Simulation summary

According to r2SCAN+rVV10, Ga2GeSe6 (space group #15) has a volume of 28 Å³/atom.
According to r2SCAN, MnIrS3 (space group R-3) has a volume of 17 Å³/atom.
According to r2SCAN, MgNa3F6 (space group #148) has a volume of 13 Å³/atom.
At the r2SCAN level, PuPaCa2N4 (space group #10) shows a volume of 15 Å³/atom.
According to r2SCAN, Ir4Nb3Ti (space group #123) has a volume of 16 Å³/atom.
According to r2SCAN, HfNp2Na3S6 (space group #12) has a volume of 22 Å³/atom.
At the r2SCAN+U level, CdFeTiP3O12 (space group #161) shows a volume of 13 Å³/atom.
According to r2SCAN, CoAl5 (space group Pmma) has a volume of 15 Å³/atom.